Calculated properties

compound; symmetry; case; functional; γ_surf [J/m²]
LaNi; No. 63; (010) surface, NM calculation; r²SCAN+rVV10; 0.8
Mg₃Ni₇B₂; No. 166; (0001) surface, NM calculation; r²SCAN; 1.9
Ta7Mo2In; P4/nmm; (001) surface; r²SCAN+rVV10; 0.5
LiPt₇; No. 225; (110) surface; GGA-PBE; 1.8